Simulation summary

reduced-density amorphous InGaZnO4 (ρ = 5.53 g cm⁻³), O atom (bonded to 1 Ga and 3 Zn; 3.13 Å from the defect) at interstitial H (charge -1; as a hydroxyl; nearest metals Ga at 2.2 Å, Zn at 2.4 Å, In at 2.7 Å, Ga at 2.8 Å and Zn at 2.9 Å) by r2SCAN (remark: not checked against measurements; a learned potential made the glass; metals trap two of the electrons, and in HSE06 such forms are almost never as stable as charge +1; includes a lasting rearrangement of the glass; without the cell's charged background, about 0.2 eV higher per unit of positive charge; with the core hole its sign may differ) => initial-state O 1s binding-energy shift (relative to its element's mean in the defect-free film) -0.51 eV, initial-state O 1s binding-energy shift (relative to the same atom without the defect) -0.04 eV
amorphous In-Ga oxide (In:Ga = 1:2), O atom (bonded to 1 In and 2 Ga; to 2 In and 1 Ga without the defect; 2.08 Å from the defect) at an O vacancy holding one H (charge +1; as H on metal; the missing O was bonded to 2 In and 2 Ga; nearest metals Ga at 1.8 Å, Ga at 2.2 Å, In at 2.3 Å, In at 2.7 Å and Ga at 3.5 Å) by r2SCAN (remark: not checked against measurements; a learned potential made the glass; includes a lasting rearrangement of the glass; without the cell's charged background, about 0.2 eV higher per unit of positive charge; with the core hole its sign may differ) => initial-state O 1s binding-energy shift (relative to its element's mean in the defect-free film) 0.03 eV, initial-state O 1s binding-energy shift (relative to the same atom without the defect) 0.37 eV
amorphous In-Ga-Zn oxide (In:Ga:Zn = 3:2:1), O atom (bonded to 2 In and 1 Ga; 3.32 Å from the defect) at an O vacancy holding one H (charge -1; as H on metal; the missing O was bonded to 3 In and 1 Ga; nearest metals Ga at 2.0 Å, In at 2.3 Å, In at 2.3 Å, In at 2.8 Å and Zn at 3.5 Å) by r2SCAN (remark: not checked against measurements; a learned potential made the glass; it may ionize in a larger cell; metals trap two of the electrons, and in HSE06 such forms are almost never as stable as charge +1; includes a lasting rearrangement of the glass; without the cell's charged background, about 0.2 eV higher per unit of positive charge; with the core hole its sign may differ) => initial-state O 1s binding-energy shift (relative to its element's mean in the defect-free film) -0.20 eV, initial-state O 1s binding-energy shift (relative to the same atom without the defect) 0.14 eV
a-In-Zn-O (cation ratio In:Zn = 1:3), O atom (neighbours Zn at 1.95 Å (which has 4 O), Zn at 2.00 Å (4 O), Zn at 2.02 Å (4 O), Zn at 2.12 Å (3 O); 3.7 Å from the defect) at an O vacancy (charge 0; the missing O was bonded to 2 In and 2 Zn; nearest metals In at 1.4 Å, Zn at 2.1 Å, In at 2.7 Å, Zn at 3.2 Å and Zn at 3.3 Å) by r2SCAN (remark: not checked against measurements; a learned potential made the glass; includes a lasting rearrangement of the glass; with the core hole its sign may differ) => initial-state O 1s binding-energy shift (relative to its element's mean in the defect-free film) 0.23 eV, initial-state O 1s binding-energy shift (relative to the same atom without the defect) 0.49 eV
amorphous 3:1:2 indium-gallium-zinc oxide, O atom (bonded to 2 In and 2 Zn; 3.73 Å from the defect) at interstitial H (charge -1; as H on metal; nearest metals In at 1.8 Å, In at 2.1 Å, Zn at 2.6 Å, Ga at 3.1 Å and In at 3.2 Å) by r2SCAN (remark: not checked against measurements; a learned potential made the glass; usually not the lowest form at this charge; without the cell's charged background, about 0.2 eV higher per unit of positive charge; with the core hole its sign may differ) => initial-state O 1s binding-energy shift (relative to its element's mean in the defect-free film) 0.11 eV, initial-state O 1s binding-energy shift (relative to the same atom without the defect) 0.16 eV
amorphous 1:1:4 indium-gallium-zinc oxide, O atom (bonded to 1 Ga and 2 Zn; 4.00 Å from the defect) at an O vacancy (charge +2; the missing O was bonded to 4 Zn; nearest metals Zn at 2.0 Å, Zn at 2.1 Å, Zn at 2.2 Å, Zn at 2.8 Å and Zn at 3.3 Å) by r2SCAN (remark: not checked against measurements; a learned potential made the glass; without the cell's charged background, about 0.2 eV higher per unit of positive charge; with the core hole its sign may differ) => initial-state O 1s binding-energy shift (relative to its element's mean in the defect-free film) -0.47 eV, initial-state O 1s binding-energy shift (relative to the same atom without the defect) -0.02 eV
amorphous 10:1:1 indium-gallium-zinc oxide, O atom (bonded to 4 In; 3.05 Å from the defect) at an O vacancy holding one H (charge +1; as H on metal; the missing O was bonded to 3 In; nearest metals In at 2.0 Å, In at 2.3 Å, In at 2.4 Å, In at 3.1 Å and In at 3.6 Å) by r2SCAN (remark: not checked against measurements; a learned potential made the glass; without the cell's charged background, about 0.2 eV higher per unit of positive charge; with the core hole its sign may differ) => initial-state O 1s binding-energy shift (relative to its element's mean in the defect-free film) -0.11 eV, initial-state O 1s binding-energy shift (relative to the same atom without the defect) -0.13 eV
amorphous 4:2:3 indium-gallium-zinc oxide, O atom (bonded to 2 Ga and 1 Zn; to 1 In, 2 Ga and 1 Zn without the defect; 2.19 Å from the defect) at an O vacancy (charge +2; the missing O was bonded to 1 In, 2 Ga and 1 Zn; nearest metals In at 2.2 Å, Ga at 2.2 Å, Ga at 2.4 Å, Zn at 3.1 Å and Ga at 3.2 Å) by r2SCAN (remark: not checked against measurements; a learned potential made the glass; the structure isn't a minimum in HSE06; without the cell's charged background, about 0.2 eV higher per unit of positive charge; with the core hole its sign may differ) => initial-state O 1s binding-energy shift (relative to its element's mean in the defect-free film) 0.56 eV, initial-state O 1s binding-energy shift (relative to the same atom without the defect) 0.41 eV
a-In-Ga-O (cation ratio In:Ga = 1:1), O atom (bonded to 3 In and 1 Ga; 3.61 Å from the defect) at interstitial H (charge -1; as H on metal; nearest metals Ga at 1.6 Å, In at 1.8 Å, Ga at 3.3 Å, In at 3.3 Å and In at 3.5 Å) by r2SCAN (remark: not checked against measurements; a learned potential made the glass; usually not the lowest form at this charge; includes a lasting rearrangement of the glass; without the cell's charged background, about 0.2 eV higher per unit of positive charge; with the core hole its sign may differ) => initial-state O 1s binding-energy shift (relative to its element's mean in the defect-free film) -0.17 eV, initial-state O 1s binding-energy shift (relative to the same atom without the defect) 0.00 eV
amorphous 1:1:2 indium-gallium-zinc oxide, O atom (bonded to 3 In and 1 Zn; to 2 In and 2 Zn without the defect; 3.59 Å from the defect) at an O vacancy (charge +2; the missing O was bonded to 3 In and 1 Zn; nearest metals In at 2.1 Å, In at 2.2 Å, Zn at 2.4 Å, In at 2.8 Å and Zn at 3.5 Å) by r2SCAN (remark: not checked against measurements; a learned potential made the glass; includes a lasting rearrangement of the glass; without the cell's charged background, about 0.2 eV higher per unit of positive charge; with the core hole its sign may differ) => initial-state O 1s binding-energy shift (relative to its element's mean in the defect-free film) -0.17 eV, initial-state O 1s binding-energy shift (relative to the same atom without the defect) -0.14 eV
a-In-Zn-O (cation ratio In:Zn = 1:1), O atom (neighbours Zn at 1.93 Å (which has 4 O), In at 2.08 Å (5 O), Zn at 2.12 Å (4 O), In at 2.24 Å (6 O); 2.93 Å from the defect) at an O vacancy (charge +2; the missing O was bonded to 1 In and 3 Zn; nearest metals Zn at 2.3 Å, Zn at 2.3 Å, Zn at 2.5 Å, In at 2.5 Å and Zn at 3.0 Å) by r2SCAN (remark: not checked against measurements; a learned potential made the glass; without the cell's charged background, about 0.2 eV higher per unit of positive charge; with the core hole its sign may differ) => initial-state O 1s binding-energy shift (relative to its element's mean in the defect-free film) 0.21 eV, initial-state O 1s binding-energy shift (relative to the same atom without the defect) 0.99 eV
a-In-Ga-O (cation ratio In:Ga = 1:5), O atom (bonded to 3 Ga; 1.59 Å from the defect) at an O vacancy (charge +2; the missing O was bonded to 3 Ga; nearest metals Ga at 2.0 Å, Ga at 2.1 Å, Ga at 2.5 Å, In at 3.0 Å and Ga at 3.3 Å) by r2SCAN (remark: not checked against measurements; a learned potential made the glass; without the cell's charged background, about 0.2 eV higher per unit of positive charge; with the core hole its sign may differ) => initial-state O 1s binding-energy shift (relative to its element's mean in the defect-free film) 0.52 eV, initial-state O 1s binding-energy shift (relative to the same atom without the defect) 0.68 eV
amorphous In-Ga-Zn oxide (In:Ga:Zn = 1:3:2), O atom (bonded to 2 Ga and 1 Zn; 3.84 Å from the defect) at an O vacancy holding two H (charge +2; as one H on metal and a hydroxyl; the missing O was bonded to 1 In, 1 Ga and 2 Zn; nearest metals Ga at 1.7 Å, Zn at 2.1 Å, Zn at 2.3 Å, In at 2.8 Å and Ga at 3.5 Å) by r2SCAN (remark: not checked against measurements; a learned potential made the glass; without the cell's charged background, about 0.2 eV higher per unit of positive charge; with the core hole its sign may differ) => initial-state O 1s binding-energy shift (relative to its element's mean in the defect-free film) 0.37 eV, initial-state O 1s binding-energy shift (relative to the same atom without the defect) 0.01 eV
amorphous 1:4:1 indium-gallium-zinc oxide, O atom (bonded to 1 In, 2 Ga and 1 Zn; 3.00 Å from the defect) at an O vacancy (charge 0; the missing O was bonded to 1 In and 2 Ga; nearest metals Ga at 1.6 Å, Ga at 1.7 Å, In at 2.0 Å, Ga at 3.0 Å and Ga at 3.3 Å) by r2SCAN (remark: not checked against measurements; a learned potential made the glass; with the core hole its sign may differ) => initial-state O 1s binding-energy shift (relative to its element's mean in the defect-free film) 0.52 eV, initial-state O 1s binding-energy shift (relative to the same atom without the defect) -0.01 eV
amorphous 5:1:6 indium-gallium-zinc oxide, O atom (bonded to 3 In and 1 Zn; 2.61 Å from the defect) at an O vacancy holding one H (charge +1; as H on metal; the missing O was bonded to 2 In and 2 Zn; nearest metals Zn at 2.0 Å, In at 2.3 Å, Zn at 2.4 Å, In at 2.5 Å and Zn at 2.9 Å) by r2SCAN (remark: not checked against measurements; a learned potential made the glass; without the cell's charged background, about 0.2 eV higher per unit of positive charge; with the core hole its sign may differ) => initial-state O 1s binding-energy shift (relative to its element's mean in the defect-free film) 0.13 eV, initial-state O 1s binding-energy shift (relative to the same atom without the defect) 0.12 eV
amorphous 2:2:1 indium-gallium-zinc oxide, O atom (bonded to 1 In, 1 Ga and 2 Zn; 3.81 Å from the defect) at interstitial H (charge -1; as H on metal; nearest metals Ga at 1.7 Å, Zn at 1.8 Å, Zn at 2.7 Å, Ga at 3.0 Å and Ga at 3.1 Å) by r2SCAN (remark: not checked against measurements; a learned potential made the glass; usually not the lowest form at this charge; without the cell's charged background, about 0.2 eV higher per unit of positive charge; with the core hole its sign may differ) => initial-state O 1s binding-energy shift (relative to its element's mean in the defect-free film) 0.13 eV, initial-state O 1s binding-energy shift (relative to the same atom without the defect) -0.13 eV
amorphous 4:1:1 indium-gallium-zinc oxide, O atom (bonded to 2 In and 2 Ga; 3.51 Å from the defect) at interstitial H (charge +1; as a hydroxyl; nearest metals In at 2.7 Å, In at 2.7 Å, In at 2.8 Å, In at 3.0 Å and In at 3.1 Å) by r2SCAN (remark: not checked against measurements; a learned potential made the glass; the structure isn't a minimum in HSE06; includes a lasting rearrangement of the glass; without the cell's charged background, about 0.2 eV higher per unit of positive charge; with the core hole its sign may differ) => initial-state O 1s binding-energy shift (relative to its element's mean in the defect-free film) 0.71 eV, initial-state O 1s binding-energy shift (relative to the same atom without the defect) 0.29 eV
amorphous Ga2O3, O atom (bonded to 3 Ga; 3.81 Å from the defect) at an O vacancy (charge +2; the missing O was bonded to 3 Ga; nearest metals Ga at 1.9 Å, Ga at 2.1 Å, Ga at 2.3 Å, Ga at 3.0 Å and Ga at 3.1 Å) by r2SCAN (remark: not checked against measurements; a learned potential made the glass; includes a lasting rearrangement of the glass; without the cell's charged background, about 0.2 eV higher per unit of positive charge; with the core hole its sign may differ) => initial-state O 1s binding-energy shift (relative to its element's mean in the defect-free film) 0.15 eV, initial-state O 1s binding-energy shift (relative to the same atom without the defect) 0.21 eV
amorphous 1:2:1 indium-gallium-zinc oxide, O atom (bonded to 1 In, 1 Ga and 1 Zn; to 2 In, 1 Ga and 1 Zn without the defect; 2.92 Å from the defect) at an O vacancy holding one H (charge -1; as H on metal; the missing O was bonded to 1 In and 2 Ga; nearest metals In at 1.6 Å, Ga at 1.7 Å, Ga at 2.0 Å, Zn at 3.4 Å and In at 3.8 Å) by r2SCAN (remark: not checked against measurements; a learned potential made the glass; metals trap two of the electrons, and in HSE06 such forms are almost never as stable as charge +1; without the cell's charged background, about 0.2 eV higher per unit of positive charge; with the core hole its sign may differ) => initial-state O 1s binding-energy shift (relative to its element's mean in the defect-free film) 0.15 eV, initial-state O 1s binding-energy shift (relative to the same atom without the defect) -0.26 eV
amorphous 1:3:6 indium-gallium-zinc oxide, O atom (bonded to 1 Ga and 2 Zn; 1.92 Å from the defect) at an O vacancy (charge +2; the missing O was bonded to 1 Ga and 3 Zn; nearest metals Zn at 2.1 Å, Zn at 2.4 Å, Ga at 2.5 Å, Ga at 2.9 Å and Zn at 3.2 Å) by r2SCAN (remark: not checked against measurements; a learned potential made the glass; the structure isn't a minimum in HSE06; includes a lasting rearrangement of the glass; without the cell's charged background, about 0.2 eV higher per unit of positive charge; with the core hole its sign may differ) => initial-state O 1s binding-energy shift (relative to its element's mean in the defect-free film) -0.36 eV, initial-state O 1s binding-energy shift (relative to the same atom without the defect) -0.15 eV
a-In-Zn-O (cation ratio In:Zn = 1:2), O atom (bonded to 4 Zn; 3.77 Å from the defect) at an O vacancy (charge +2; the missing O was bonded to 1 In and 3 Zn; nearest metals Zn at 2.0 Å, Zn at 2.2 Å, In at 2.4 Å, Zn at 2.7 Å and Zn at 3.3 Å) by r2SCAN (remark: not checked against measurements; a learned potential made the glass; includes a lasting rearrangement of the glass; without the cell's charged background, about 0.2 eV higher per unit of positive charge; with the core hole its sign may differ) => initial-state O 1s binding-energy shift (relative to its element's mean in the defect-free film) 0.63 eV, initial-state O 1s binding-energy shift (relative to the same atom without the defect) 0.20 eV
a-In-Zn-O (cation ratio In:Zn = 1:5), O atom (bonded to 4 Zn; 3.72 Å from the defect) at interstitial H (charge -1; as a hydroxyl; nearest metals Zn at 2.4 Å, Zn at 2.5 Å, Zn at 2.5 Å, Zn at 2.5 Å and Zn at 2.6 Å) by r2SCAN (remark: not checked against measurements; a learned potential made the glass; it may ionize in a larger cell; metals trap two of the electrons, and in HSE06 such forms are almost never as stable as charge +1; without the cell's charged background, about 0.2 eV higher per unit of positive charge; with the core hole its sign may differ) => initial-state O 1s binding-energy shift (relative to its element's mean in the defect-free film) -0.53 eV, initial-state O 1s binding-energy shift (relative to the same atom without the defect) -0.02 eV
a-Ga-Zn-O (cation ratio Ga:Zn = 1:5), O atom (bonded to 1 Ga and 2 Zn; 3.25 Å from the defect) at an O vacancy holding one H (charge -1; as H on metal; the missing O was bonded to 2 Ga and 1 Zn; nearest metals Ga at 1.7 Å, Zn at 1.8 Å, Ga at 2.5 Å, Zn at 3.1 Å and Zn at 3.3 Å) by r2SCAN (remark: not checked against measurements; a learned potential made the glass; metals trap two of the electrons, and in HSE06 such forms are almost never as stable as charge +1; without the cell's charged background, about 0.2 eV higher per unit of positive charge; with the core hole its sign may differ) => initial-state O 1s binding-energy shift (relative to its element's mean in the defect-free film) -0.44 eV, initial-state O 1s binding-energy shift (relative to the same atom without the defect) 0.06 eV
a-Ga-Zn-O (cation ratio Ga:Zn = 2:1), O atom (bonded to 2 Ga and 1 Zn; 2.65 Å from the defect) at interstitial H (charge -1; as H on metal; nearest metals Ga at 1.6 Å, Ga at 2.1 Å, Ga at 2.9 Å, Zn at 3.1 Å and Zn at 3.2 Å) by r2SCAN (remark: not checked against measurements; a learned potential made the glass; usually not the lowest form at this charge; includes a lasting rearrangement of the glass; without the cell's charged background, about 0.2 eV higher per unit of positive charge; with the core hole its sign may differ) => initial-state O 1s binding-energy shift (relative to its element's mean in the defect-free film) -0.04 eV, initial-state O 1s binding-energy shift (relative to the same atom without the defect) 0.00 eV